Computed values

The (11-20) surface of Hf2TaMn3 in P-3m1 (no spin) was studied in PBEsol, where its electron work function equals 4.47 eV.